Simulation summary

Crystal, Symmetry, Case, Functional, Remark, Result
amorphous SiO2 with 4.1 OH per nm², -, "band of the antisymmetric Mo-Cl stretch of Cl bonded to Mo (one mode per cell) at the reacting site before the step O-H* + (O)2MoCl3* → (O)3MoCl2* + HCl (earlier: MoCl5 binds at O-H and loses Cl as HCl, then the grafted group loses Cl as HCl to another O-H), 1.5 nm² cell", r2SCAN+rVV10, "such values missed their lab check in r2SCAN+rVV10; one small patch, and a learned potential made the glass; noisy force constants; less sure, as it couples to atoms that were held", vibrational frequency in the harmonic approximation 356 1/cm; harmonic wavenumber after deuteration (H → D) 348 1/cm
4H-carborundum, -, "H–Be defect pair (H_i–Be_Si), 4H polytype, charge 0, spin 1/2, on the quasi-cubic site of Si, about C1 symmetry, nucleus: Si with 4 C at 1.87 to 1.92 Å, 1.87 Å from the atom with the most spin", r2SCAN on HSE06 geometries, -, net unpaired spin inside the atomic Voronoi polyhedron 0.002 electrons
amorphous In-Ga-Zn-O (In:Ga:Zn = 1:2:1), -, "In atom (neighbours O at 2.08, 2.16, 2.21, 2.25 and 2.33 Å; nearest metal Zn at 2.99 Å; 2.83 Å from the defect) at interstitial H (charge +1; as a hydroxyl; nearest metals Ga at 2.5 Å, Zn at 2.5 Å, Zn at 2.6 Å, In at 2.8 Å and Ga at 3.0 Å)", LAK ΔSCF on r2SCAN geometries, "not checked against measurements; a learned potential made the glass; without the cell's charged background, about 0.2 eV higher per unit of positive charge", In 3d core-level shift (CLS) from the mean In binding energy in the pristine film 1.05 eV
wurtzite gallium mononitride, -, "vacancy–Mn defect pair (V_N–Mn_Ga), charge +2, spin 3/2, about Cs symmetry, nucleus: N with 1 Mn at 1.91 Å and 3 Ga at 1.98 to 1.99 Å, 1.91 Å from the atom with the most spin", HSE06 hybrid DFT, may be spin-contaminated, ¹⁴N principal hyperfine coupling constant (smallest in magnitude) -2.60 MHz; ¹⁴N A-tensor eigenvalue of intermediate magnitude -3.11 MHz; principal ¹⁴N hyperfine coupling constant of largest magnitude -9.94 MHz; core spin-polarisation contribution to the ¹⁴N Fermi contact term 1.85 MHz
trinickel silicide, Pm-3m, W-for-Si substitution (W_Si), RPBE on r2SCAN geometries, not checked against measurements, solution energy of W relative to bulk W and bulk Si 1.58 eV
corundum (aluminium oxide), -, "vacancy–F defect pair (V_O–F_O), M_tot = 1 μ_B at q = 0, M_tot = 0 μ_B at q = -1", HSE06 hybrid DFT, -, trap level Et − Ev (0/−) 7.05 eV; trap depth Ec − Et (0/−) 1.07 eV
amorphous In-Ga-Zn-O (In:Ga:Zn = 2:1:3), -, "O atom (bonded to 2 In and 2 Zn; 2.72 Å from the defect) at an O vacancy holding one H (charge -1; as H on metal; the missing O was bonded to 3 In and 1 Zn; nearest metals In at 2.0 Å, Zn at 2.4 Å, In at 2.4 Å, In at 2.5 Å and Zn at 2.9 Å)", r2SCAN meta-GGA, "such values missed their lab check; a learned potential made the glass; metals trap two of the electrons, and in HSE06 such forms are almost never as stable as charge +1; includes a lasting rearrangement of the glass", ¹⁷O quadrupole coupling C_Q (eQV_zz/h) 2.71 MHz; electric field gradient asymmetry parameter 0.17
amorphous gallium zinc oxide with an atomic Ga:Zn ratio of 5:1, -, "Ga atom (bonded to 5 O; 3.93 Å from the defect) at interstitial H (charge +1; as a hydroxyl; nearest metals Ga at 2.5 Å, Ga at 2.5 Å, Ga at 2.8 Å, Zn at 3.1 Å and Zn at 3.3 Å)", r2SCAN meta-GGA, such values missed their lab check; a learned potential made the glass, gallium-71 quadrupolar coupling C_Q 20.0 MHz; electric field gradient asymmetry parameter 0.61
ZrSiO4, I41/amd, "Ru migration by the interstitial mechanism, path: the lowest for long-range travel, charge +1", HSE06 hybrid DFT, a change of spin could lower the barrier; a rival form or path lies close; the supercell may bias an open shell's anisotropy; not checked against measurements, "∂Em/∂ε_biax in the (001) plane, tensile strain positive -98 meV/%; slope of the hopping barrier versus tensile strain for uniaxial loading along [100] -47 meV/%"
amorphous In-Ga-Zn-O (In:Ga:Zn = 3:2:1), -, "Zn atom (bonded to 4 O; 3.23 Å from the defect) at an O vacancy (charge 0; the missing O was bonded to 1 In, 1 Ga and 1 Zn; nearest metals Zn at 2.1 Å, In at 2.3 Å, Ga at 2.5 Å, Ga at 2.6 Å and Zn at 3.2 Å)", r2SCAN meta-GGA, not checked against measurements; a learned potential made the glass; with the core hole its sign may differ, initial-state zinc 1s core-electron binding energy minus its mean value in the film without defects -0.18 eV; initial-state Zn 1s core-level binding energy shift relative to the same atom in the defect-free structure -0.17 eV
C(ads) on tetragonal WSi2(112) with Si termination and 4.8 Cl(ads) per nm² already present, -, surface cell area 1.24 nm², optB88-vdW//rev-vdW-DF2, the same calculation in rev-vdW-DF2 missed its lab check on clean surfaces, "E_f (vs. CH4(g), H2(g)) 2.22 eV"
alpha-quartz GeO2, P3121, "Al on Ge's site next to F on O's site, charge 0, atom: O with 1 Al at 1.70 Å and 1 Ge at 1.72 Å, 1.7 Å from the defect", r2SCAN ΔSCF, such values missed their lab check, "EB(O 1s) − EB(O 1s, perfect crystal) -0.76 eV; O 1s BE shift due to initial-state effects, relative to the perfect lattice -1.05 eV; ΔEB(O 1s) due to final-state effects (vs. the pristine host) 0.29 eV"